First-principles data

Q: What does r2SCAN with HSE06 band edges give for P_i in α-Ga2O3 [R-3c, rhombohedral] (atoms exchanged with reservoirs of the pure elements) (remark: a lower state may be missing; an unsure finite-size correction; not checked against measurements)?
A: The defect formation energy with EF halfway between the VBM and CBM is 0.84 eV and the defect charge state q (EF at midgap) is 3 e.

Q: What does rev-vdW-DF2 with HSE06 band edges give for Ta_i in ζ-Nb2O5 (atoms exchanged with reservoirs of the pure elements) (remark: a lower state may be missing; an unsure finite-size correction; the guest may have taken a host atom's site; not checked against measurements)?
A: The defect formation energy with EF halfway between the VBM and CBM is -7.44 eV and the defect charge state q (EF at midgap) is 5 e.

Task: estimate the HSE06 result for Ir_Si in 3C-SiC (atoms exchanged with reservoirs of the pure elements) (remark: a hybrid suits this metal reservoir poorly; not checked against measurements).
Answer: defect formation energy with EF halfway between the VBM and CBM 3.92 eV, defect charge state q (EF at midgap) 1 e, E_form at the VBM (q = +1) 2.81 eV and E_form at the VBM (q = 0) 4.67 eV

Q: What does rev-vdW-DF2 with HSE06 band edges give for Cd on In's site in InAl7N8 [Cm] (an ordered alloy, with the pure elements as reservoirs) (remark: not checked against measurements)?
A: The defect formation energy with EF halfway between the VBM and CBM is 1.53 eV and the defect charge state q (EF at midgap) is -1 e.

Task: estimate the rev-vdW-DF2 with HSE06 band edges result for Fe_Mg in sellaite (MgF2) (atoms exchanged with reservoirs of the pure elements) (remark: not checked against measurements).
Answer: defect formation energy with EF halfway between the VBM and CBM 5.17 eV and defect charge state q (EF at midgap) 0.00 e

Q: What does rev-vdW-DF2 with HSE06 band edges give for H_O in rhombohedral ZnInGaO4 [R3m, rhombohedral] (at the 3a Wyckoff position, nearest neighbours 1 Ga + 3 Zn, d_avg = 1.98 Å, Δμi = 0 for all exchanged species, referenced to the pure elements) (remark: not checked against measurements)?
A: The defect formation energy with EF halfway between the VBM and CBM is 2.22 eV and the defect charge state q (EF at midgap) is 1 e.

Q: What does r2SCAN with HSE06 band edges give for Ru_Ti in rhombohedral Pb2ZrTiO6 [R3m, rhombohedral] (atoms exchanged with reservoirs of the pure elements) (remark: not checked against measurements)?
A: The defect formation energy with EF halfway between the VBM and CBM is 7.04 eV and the defect charge state q (EF at midgap) is 0.00 e.

Task: estimate the r2SCAN+rVV10 with HSE06 band edges result for interstitial Ni in alpha-GeSe [Pnma] (with the pure elements as reservoirs) (remark: a lower state may be missing; not checked against measurements).
Answer: defect formation energy with EF halfway between the VBM and CBM 0.73 eV and defect charge state q (EF at midgap) 0.00 e

Task: estimate the rev-vdW-DF2 with HSE06 band edges result for Ta on Al's site in YAG (Y3Al5O12) [Ia-3d] (on the 16a site with 6 O neighbours at a mean 1.92 Å, with the pure elements as reservoirs) (remark: not checked against measurements).
Answer: defect formation energy with EF halfway between the VBM and CBM 0.56 eV and defect charge state q (EF at midgap) 2 e

Q: What does r2SCAN+rVV10 with HSE06 band edges give for interstitial O in α-GeTe [R3m] (with the pure elements as reservoirs) (remark: a lower state may be missing; not checked against measurements)?
A: The defect formation energy with EF halfway between the VBM and CBM is -1.27 eV and the defect charge state q (EF at midgap) is -2 e.

Q: What does rev-vdW-DF2 with HSE06 band edges give for Cu_i in zinc-blende GaAs (atoms exchanged with reservoirs of the pure elements) (remark: a lower state may be missing; not checked against measurements)?
A: The defect formation energy with EF halfway between the VBM and CBM is 1.67 eV and the defect charge state q (EF at midgap) is 1 e.

Task: estimate the HSE06 result for I_S in 2H-MoS2 (atoms exchanged with reservoirs of the pure elements) (remark: not checked against measurements).
Answer: defect formation energy with EF halfway between the VBM and CBM 2.33 eV, defect charge state q (EF at midgap) 1 e, E_form at the VBM (q = +1) 1.60 eV, E_form at the VBM (q = 0) 2.54 eV and E_form at the VBM (q = -1) 3.93 eV

Q: What does r2SCAN with HSE06 band edges give for K_i in CuAu-ordered GaAlAs2 (chemically ordered alloy, elemental reservoirs (Δμi = 0 for all species)) (remark: a lower state may be missing; not checked against measurements)?
A: The defect formation energy with EF halfway between the VBM and CBM is 2.60 eV and the defect charge state q (EF at midgap) is 1 e.

Q: What does rev-vdW-DF2 with HSE06 band edges give for O on N's site in alpha-Si3N4 [P31c] (on the 6c site with 3 Si neighbours at a mean 1.73 Å, with the pure elements as reservoirs) (remark: not checked against measurements)?
A: The defect formation energy with EF halfway between the VBM and CBM is -0.70 eV and the defect charge state q (EF at midgap) is 1 e.

Task: estimate the HSE06 result for Si on Dy's site in C-type Dy2O3 (on the 24d site with 6 O neighbours at a mean 2.28 Å, with the pure elements as reservoirs) (remark: the guest's 4f shell is frozen; not checked against measurements).
Answer: defect formation energy with EF halfway between the VBM and CBM 2.83 eV, defect charge state q (EF at midgap) 1 e, E_form at the VBM (q = +1) 0.09 eV and E_form at the VBM (q = 0) 4.94 eV

Task: estimate the HSE06 result for Mn_i in cubic diamond (C) (atoms exchanged with reservoirs of the pure elements) (remark: a lower state may be missing; a hybrid suits this metal reservoir poorly; not checked against measurements).
Answer: defect formation energy with EF halfway between the VBM and CBM 15.40 eV, defect charge state q (EF at midgap) 0.00 e, E_form at the VBM (q = +1) 13.58 eV, E_form at the VBM (q = 0) 15.40 eV, E_form at the VBM (q = -1) 18.80 eV and E_form at the VBM (q = -2) 24.07 eV

Task: estimate the r2SCAN with HSE06 band edges result for C_i in ferroelectric LiTaO3 (atoms exchanged with reservoirs of the pure elements) (remark: a lower state may be missing; not checked against measurements).
Answer: defect formation energy with EF halfway between the VBM and CBM 1.39 eV and defect charge state q (EF at midgap) 4 e

Task: estimate the HSE06 result for Cl on N's site in wurtzite GaN [P63mc] (with the pure elements as reservoirs) (remark: not checked against measurements).
Answer: defect formation energy with EF halfway between the VBM and CBM 1.39 eV, defect charge state q (EF at midgap) 2 e and E_form at the VBM (q = +2) -1.83 eV

Q: What does rev-vdW-DF2 with HSE06 band edges give for Zn_i in cubic CdS [F-43m, cubic] (atoms exchanged with reservoirs of the pure elements) (remark: a lower state may be missing; not checked against measurements)?
A: The defect formation energy with EF halfway between the VBM and CBM is 0.17 eV and the defect charge state q (EF at midgap) is 2 e.

Q: What does HSE06 give for Ba on Ge's site in GeSi3 [P-4m2] (an ordered alloy, with the pure elements as reservoirs) (remark: not checked against measurements)?
A: The defect formation energy with EF halfway between the VBM and CBM is 3.54 eV, the defect charge state q (EF at midgap) is 0.00 e, the E_form at the VBM (q = 0) is 3.54 eV, the E_form at the VBM (q = -1) is 4.08 eV and the E_form at the VBM (q = -2) is 4.98 eV.

Task: estimate the r2SCAN with HSE06 band edges result for B_i in rhombohedral YOF (atoms exchanged with reservoirs of the pure elements) (remark: a lower state may be missing; an unsure finite-size correction; not checked against measurements).
Answer: defect formation energy with EF halfway between the VBM and CBM 2.00 eV and defect charge state q (EF at midgap) 3 e

Task: estimate the HSE06 result for Na_Zr in orthorhombic HfZrO4 [Cmmm, orthorhombic] (atoms exchanged with reservoirs of the pure elements) (remark: a hybrid suits this metal reservoir poorly; not checked against measurements).
Answer: defect formation energy with EF halfway between the VBM and CBM 7.36 eV, defect charge state q (EF at midgap) -3 e, E_form at the VBM (q = +1) 11.62 eV, E_form at the VBM (q = 0) 12.15 eV and E_form at the VBM (q = -3) 15.34 eV

Q: What does HSE06 give for C_Ga in zinc-blende GaP (atoms exchanged with reservoirs of the pure elements) (remark: not checked against measurements)?
A: The defect formation energy with EF halfway between the VBM and CBM is 5.03 eV, the defect charge state q (EF at midgap) is 1 e, the E_form at the VBM (q = +1) is 3.90 eV, the E_form at the VBM (q = 0) is 5.08 eV and the E_form at the VBM (q = -1) is 6.49 eV.

Q: What does HSE06 give for a vanadium atom occupying an aluminum lattice site in wurtzite AlN (atoms exchanged with reservoirs of the pure elements) (remark: a hybrid suits this metal reservoir poorly; not checked against measurements)?
A: The defect formation energy with EF halfway between the VBM and CBM is 1.31 eV, the defect charge state q (EF at midgap) is 0.00 e, the E_form at the VBM (q = +2) is -2.33 eV, the E_form at the VBM (q = +1) is -1.01 eV, the E_form at the VBM (q = 0) is 1.31 eV and the E_form at the VBM (q = -1) is 5.96 eV.